Mn₇Al₁₂ [P1̄] by DFT-r2SCAN → second-order elastic constant C45 11.8 GPa, second-order elastic constant C46 -4.0 GPa, second-order elastic constant C56 -0.4 GPa